| formula | symmetry | case | method | remark | magnetization M [μB/atom] |
|---|---|---|---|---|---|
| MnH2 | I4/mmm | pressurized to 15 GPa | PBEsol+SOC | not the ground state | 0.00 |
| CrIBr$_2$ | C2 | spins alternating (100) planes | DFT-r2SCAN | - | 0.00 |
| Nb$_2$FeCa$_3$O$_9$ | P$\bar{3}$m1 | at 12 GPa | DFT-PBEsol | doubtful: the cells may be in different spin or electronic states, so their differences needn't come from the stated change | 0.00 |
| SnNiCu$_2$O$_4$ | P2/m | spins parallel | DFT-r2SCAN | - | 0.25 |
| MnCo4Ge6 | I-42m | - | GAM | - | 0.46 |
| RuNi | Pm$\bar{3}$m | on the lattice of NiCu | DFT-r2SCAN | - | 0.00 |
| Pt$_2$NiCo | P$\bar{6}$m2 | on the lattice of CoNiCu2 | SOGGA | - | 0.70 |
| TiSc$_4$Se$_3$ | Cmmm | - | PBEsol+SOC | not the ground state | 0.39 |